Calculations on B on Ga's site next to Li on Ga's site in wurtzite GaN [P63mc] (charge -1, C1 symmetry, local vibrational mode: the 8th highest of 9, in a phonon gap) with r²SCAN yield a fraction of the mode's kinetic energy localized on the defect's Li atom of 0.27, a fraction of the mode's kinetic energy on an N atom 1.96 Å from the defect's Li (larger fraction of 2 such atoms) of 0.22, a KE(N)/KE(mode) for N at 1.96 Å from defect Li (lower ratio of 2 such atoms) of 0.11, a mode kinetic energy fraction on N at 1.97 Å from the defect's Li of 0.03 and an angle between the c axis and the displacement of the defect Li atom of 21 degrees. With r²SCAN, we obtain for Al on Si's site next to interstitial O in 4H-SiC [P63mc] (4H polytype, charge +1, Cs symmetry, local vibrational mode: the 2nd highest of 4, mostly of atoms other than the defect's O and Al) (remark: may lie within the host's longitudinal optical band) a kinetic energy fraction of the mode localized on a C neighbor at 1.33 Å from the defect O of 0.69, a mode kinetic energy fraction on the larger contributor of 2 nearby Si atoms of 0.10 and a fractional contribution of a nearby silicon atom to the kinetic energy of the mode (lesser of 2 such contributions) of 0.10.